PBEsol gives Fe7Ni2 (C2/m) a lowest principal resistivity ρ_min at 300 K (phonon scattering only) of 6.77 μΩ·cm, an average phonon-limited current spin polarization of 91 %, an unsigned mean current spin polarisation with phonon scattering alone of 91 % and a phonon-limited current spin polarization P, maximized over direction of 95 %.
r²SCAN gives As3Si3Ti10 (P-62m) an average volume per atom of 15.5 Å³/atom.
HSE06+D3 gives Bi2Pb2SSe4 (P-3m1) a calculated smallest valence-to-conduction band separation at the same k-point of 0.71 eV, a density of 8.07 g/cm^3 and an energy relative to competing phases of 8 meV/atom.
r²SCAN predicts that a (001) slab of BiO6ScSr2 (P21/c) has a surface energy of 1.13 J m-2.
HSE06 gives CaTa4O10 (P1) a calculated E_g of 1.05 eV.
r²SCAN gives monoclinic ZrO2 (P21/c) a density of 5.78 g/cm^3 and a cohesive energy (E_coh) of 7.53 eV per atom. When it is measured, the density is 5.65 g/cm³ (monoclinic) and the cohesive energy is 7.59 eV per atom (atomization enthalpy at 298 K, from measured heats, thermochemical cycle).
r2SCAN+rVV10, for one domain at 0 K predicts that Br6GdKNa2 (R3) has an absolute value of the piezoelectric charge constant d_33 along the c axis of 11.5 pC/N.
r2SCAN+rVV10 gives Mg3Nb2O8 (Cmce) a density of 4.17 g/cm^3, an energy relative to competing phases of 57 meV/atom and a cohesive energy (E_coh) of 6.20 eV per atom.